First-principles data

HgInAsSe (R3m), +1.12% shear strain between [1-100] and [11-20] by DFT (PBEsol) -> reflectance R at λ = 589 nm 39.32 %, refractive index at 589 nm 3.396, extinction coefficient at 589 nm 1.749, refractive index at 193 nm 1.488, extinction coefficient at 193 nm 2.079
TiNiZn4Cd2 (P4/mmm) by DFT (PBEsol) -> reflectance R at λ = 589 nm 63.35 %, refractive index at 589 nm 4.059, extinction coefficient at 589 nm 4.326, refractive index at 193 nm 0.557, extinction coefficient at 193 nm 2.148
NbIr (P4/mmm), +1% uniaxial strain along [001] by DFT-LDA -> reflectance R at λ = 589 nm 60.16 %, refractive index at 589 nm 4.633, extinction coefficient at 589 nm 3.846, refractive index at 193 nm 1.167, extinction coefficient at 193 nm 2.650
TiMo3S2Se6 (P3m1) by rev-vdW-DF2 -> reflectance R at λ = 589 nm 44.93 %, refractive index at 589 nm 4.777, extinction coefficient at 589 nm 1.153, refractive index at 193 nm 1.334, extinction coefficient at 193 nm 1.891
TaRu (P4/mmm) by TM -> reflectance R at λ = 589 nm 50.56 %, refractive index at 589 nm 4.160, extinction coefficient at 589 nm 2.651, refractive index at 193 nm 1.295, extinction coefficient at 193 nm 3.206
Co3Sn2Sb (P4/mmm) by DFT (r2SCAN) -> reflectance R at λ = 589 nm 59.10 %, extinction coefficient at 589 nm 3.692, refractive index at 193 nm 1.186, extinction coefficient at 193 nm 2.802
AlB2-type HfB2 by MGGAC -> reflectance R at λ = 589 nm 51.57 %, refractive index at 589 nm 3.464, extinction coefficient at 589 nm 2.947, refractive index at 193 nm 1.939, extinction coefficient at 193 nm 1.840
hexagonal WC (P-6m2) by DFT (r2SCAN) -> reflectance R at λ = 589 nm 43.95 %, refractive index at 589 nm 4.621, extinction coefficient at 589 nm 1.175, refractive index at 193 nm 2.474, extinction coefficient at 193 nm 2.011
CdSn2Se3 (I4/mmm) by TASK -> reflectance R at λ = 589 nm 46.54 %, refractive index at 589 nm 4.647, extinction coefficient at 589 nm 1.697, refractive index at 193 nm 1.041, extinction coefficient at 193 nm 1.709
TaP (I41md) by DFT-LDA -> reflectance R at λ = 589 nm 46.98 %, refractive index at 589 nm 4.108, extinction coefficient at 589 nm 2.213, refractive index at 193 nm 2.464, extinction coefficient at 193 nm 2.593
H6VO3F3 (R3m) by HLE17 -> reflectance R at λ = 589 nm 3.762 %, refractive index at 589 nm 1.481, extinction coefficient at 589 nm 0.008, refractive index at 193 nm 1.584, extinction coefficient at 193 nm 0.285
MgAu2SiS2TeSe (Cc) by DFT (PBEsol) -> reflectance R at λ = 589 nm 25.71 %, refractive index at 589 nm 2.715, extinction coefficient at 589 nm 0.904, refractive index at 193 nm 1.618, extinction coefficient at 193 nm 2.011
NbW4Mo5 (P4/mmm) by DFT (PBEsol) (remark: doubtful: two programs disagree under PBEsol) -> reflectance R at λ = 589 nm 52.33 %, refractive index at 589 nm 3.454, extinction coefficient at 589 nm 3.024, extinction coefficient at 193 nm 2.944
CdGeO3 (R3c), fixed ZnGeO3 cell by HSE06+BSE -> reflectance R at λ = 589 nm 11.55 %, refractive index at 589 nm 2.030
Pd2Cu2Sn (C2/m), +2% (001) biaxial strain by DFT (r2SCAN) -> reflectance R at λ = 589 nm 56.30 %, refractive index at 589 nm 1.654, extinction coefficient at 589 nm 2.845, refractive index at 193 nm 1.526, extinction coefficient at 193 nm 1.762
Hf2RhCu3 (P4mm) by DFT (r2SCAN) -> reflectance R at λ = 589 nm 44.90 %, refractive index at 589 nm 3.757, extinction coefficient at 589 nm 2.155, refractive index at 193 nm 1.446, extinction coefficient at 193 nm 2.419
NbWAu8 (P4/m) by DFT (r2SCAN) -> reflectance R at λ = 589 nm 51.01 %, extinction coefficient at 589 nm 2.880
MoCuAl2 (P4/mmm), +2.4% (100) biaxial strain by OFR2 -> reflectance R at λ = 589 nm 42.93 %, refractive index at 589 nm 3.206, extinction coefficient at 589 nm 2.187, refractive index at 193 nm 2.076, extinction coefficient at 193 nm 2.466
RuNiAg5Al (Pmm2) by DFT (PBEsol) -> reflectance R at λ = 589 nm 58.66 %, refractive index at 589 nm 2.934, extinction coefficient at 589 nm 3.593, refractive index at 193 nm 1.335, extinction coefficient at 193 nm 1.686
Mn4NiAl5 (P4/mmm) by DFT (r2SCAN) -> reflectance R at λ = 589 nm 48.80 %, refractive index at 589 nm 2.632, extinction coefficient at 589 nm 2.715, refractive index at 193 nm 1.857, extinction coefficient at 193 nm 2.439
Pd5PbAs (P4/mmm), fixed Pd5PbP cell by TM -> reflectance R at λ = 589 nm 63.20 %, refractive index at 589 nm 2.790, extinction coefficient at 589 nm 3.996, refractive index at 193 nm 1.572, extinction coefficient at 193 nm 1.731
Zr4HgC2Bi (P-6m2) by DFT (r2SCAN) -> reflectance R at λ = 589 nm 53.90 %, refractive index at 589 nm 2.422, extinction coefficient at 589 nm 3.050, refractive index at 193 nm 1.829, extinction coefficient at 193 nm 2.158
TiSe5 (Cmcm), +1.2% (010) biaxial strain by r2SCAN+D3(BJ) -> reflectance R at λ = 589 nm 47.21 %, refractive index at 589 nm 2.489, extinction coefficient at 589 nm 2.586, refractive index at 193 nm 1.081, extinction coefficient at 193 nm 1.451
ZnO (P3m1) by hybrid DFT (HSE06) -> reflectance R at λ = 589 nm 11.62 %, refractive index at 589 nm 2.034, extinction coefficient at 589 nm 0.000, refractive index at 193 nm 1.892, extinction coefficient at 193 nm 0.339; vs lab value: ZnO (P63mc): refractive index = 2.01 (at 633 nm)